{"compound": "KICl2", "space_group": "P63/mmc, hexagonal", "method": "SCAN+rVV10", "directional harmonic mean hole mass ⟨1/mh*⟩⁻¹ [m₀]": 1.890}
{"compound": "ordered Hf0.5Zr0.5Se3", "space_group": "P-1, triclinic", "method": "r2SCAN+rVV10", "average volume per atom [Å³ per atom]": 23.8}
{"compound": "ordered In0.5Al0.5N(100) slab", "space_group": "Pna21, orthorhombic", "system": "8.6 Å thick film", "method": "TPSS", "ionization potential (IP) [eV]": 5.22}
{"compound": "Ti6AuAs2", "space_group": "P31m", "system": "neutral Ti vacancy (11-fold site), 27-atom cell, from the pure elements", "method": "mBEEF", "remark": "doubtful: it includes the strain energy of another functional's geometry", "E_f [eV]": 1.92}
{"compound": "TiMoAlC(11-20) slab", "space_group": "P63mc, hexagonal", "system": "4.5 Å thick film", "method": "DFT (r2SCAN)", "γ_surf [J/m2]": 2.63}
{"compound": "Ba2Ag2AsSb", "space_group": "P-6m2, hexagonal", "system": "neutral missing arsenic atom (v_As), cell size N_atoms = 24", "method": "DFT (r2SCAN)", "mean radial shift ⟨Δr⟩ of the defect's first neighbours (negative if inward) [angstrom]": 0.080, "maximum atomic displacement in the host lattice [angstrom]": 0.080}
{"compound": "Ta2WCN2", "space_group": "P1, triclinic", "system": "oxygen-on-nitrogen substitution (O_N) (site 2 of 2), 1-in-12 replacement", "method": "hybrid DFT (HSE06)", "substitution energy [eV]": -0.58}
{"compound": "Ni2GaP", "system": "(010) surface slab, around 8 Å in thickness, indices relative to the ordered structure's axes, outermost P exchanged for As", "method": "OFR2", "average DOS within approximately ±0.2 eV of the Fermi level [states/eV per atom]": 0.511}
{"compound": "Nb6WC2N5", "space_group": "P1", "system": "neutral N-on-C antisite (next to 6 Nb), 28-atom cell", "method": "hybrid DFT (HSE06)", "average DOS within approximately ±0.4 eV of the Fermi level [states/eV per atom]": 0.198}
{"compound": "Mg2ScNbO6", "space_group": "R3, rhombohedral", "method": "hybrid DFT (HSE06)", "calculated width of the largest electronic gap close to EF [eV]": 5.499, "calculated energy of the lowest unoccupied state relative to the highest occupied state [eV]": 5.499}
{"compound": "Ti12CO3N2", "space_group": "Cmm2, orthorhombic", "method": "DFT (r2SCAN)", "enthalpy of formation [eV/atom]": -1.61}
{"compound": "GaAl3PAs3", "space_group": "Pmm2, orthorhombic", "system": "mercury-on-gallium substitution (Hg_Ga), 1-in-4 replacement", "method": "hybrid DFT (HSE06)", "calculated width of the largest electronic gap close to EF [eV]": 1.822, "calculated energy of the lowest unoccupied state relative to the highest occupied state [eV]": 0.000}
{"compound": "Sr3In4Ge2(110) slab", "space_group": "C2/m, monoclinic", "system": "12.9 Å thick film", "method": "hybrid DFT (HSE06)", "remark": "doubtful: it includes the strain energy of another functional's geometry", "γ_surf [J/m2]": 0.67}
{"compound": "Ag4Al3", "space_group": "C2/m", "system": "(110) surface, 8.3 Å film", "method": "OFR2", "work function [eV]": 4.22}
{"compound": "K3HfTa2O9", "space_group": "P-3m1", "system": "neutral K vacancy (site 1 of 2), 45-atom cell, from the pure elements", "method": "r2SCAN+SOC", "remark": "doubtful: it includes the strain energy of another functional's geometry", "E_f [eV]": 5.18}
{"compound": "Mg3Y3Pd2Au", "space_group": "P-62m, hexagonal", "method": "DFT (r2SCAN)", "a [angstrom]": 7.498, "c [angstrom]": 4.061, "density [g/cm³]": 6.294, "nearest-neighbor distance averaged over all atoms [angstrom]": 2.875, "closest atom–atom distance [angstrom]": 2.754}